Simulation summary

r2SCAN+rVV10 gives an unsupported (101) nanosheet comprising 4 cationic layers of orthorhombic Pca21-HfO<sub>2</sub> (c as polar axis, F⁻ bound to the positive polar surface and F on O sites of the negative one, areal density 1 per 36 Å² each) (remark: the same calculation in HSE06 missed its lab check; the k-mesh can miss a band edge) a bulk-referenced ionization potential of the positively polarized surface of 7.30 eV and an ionisation energy from the bulk band edge (polarisation's negative face) of 7.99 eV.
r2SCAN+rVV10 predicts that a freestanding Hf<sub>0.5</sub>Zr<sub>0.5</sub>O<sub>2</sub> membrane with (-101) faces and 16 cation layers, derived from the monoclinic P21/c polymorph (alternating Hf and Zr planes, bare surfaces) (remark: the same calculation in HSE06 missed its lab check; the k-mesh can miss a band edge) has an ionization energy from the bulk VBM averaged over both surfaces of 6.88 eV.
one-shot HSE06 on r2SCAN+rVV10 orbitals and geometries gives a free-standing (111) film of 5 cation layers cut from polar orthorhombic (Pca21) ZrO2 (polar axis c, at -3% biaxial strain, bare, faces named by its polarization as cut) (remark: not checked against measurements; the film left that phase as it relaxed, and what it became depends on the search; the k-mesh can miss a band edge) an ionization energy at the positive polar face of 8.18 eV, an ionisation potential at the negatively polarised face of 8.18 eV, a P+ surface electron affinity of 2.60 eV, an electron affinity of the negative polar surface of 2.60 eV and a calculated energy band gap (counting any surface states) of 5.58 eV.